Calculated properties

crystal, space group, functional, DOS within ~0.2 eV of EF [states/eV per atom], average Fermi velocity [10⁵ m/s]
Nb2WMo, "Cmm2, no. 35", MS-PBEl, 0.642, 6.257